otherwise clean GaN(10-10), with one Al atom in the nearest like top site that isn't bonded to the site, reaction CH3* + H* → CH4(g) (recombinative desorption) at two bonded surface atoms (Ga-CH3 and N-H), 1.32 nm² cell | r2SCAN+rVV10 | R(C-H) in the transition-state geometry, new bond 1.37 Å | TS bond length of the Ga–C bond that is cleaved 2.20 Å | TS bond length of the N–H bond that is cleaved 1.45 Å | lower limit of the transition-state imaginary frequency 1510 cm-1
β-Si₃N₄(0001) surface bearing 6.0 NH₂ and 6.0 NH per nm², with adsorbed O₂, molecularly adsorbed at 0.67 per nm² | r2SCAN+rVV10 | Q_Bader(adsorbate), net -0.02 e | adsorption-induced change in vacuum level, ΔE_vac 0.03 eV | absolute Hirshfeld spin moment of the adsorbate 1.98 Bohr magnetons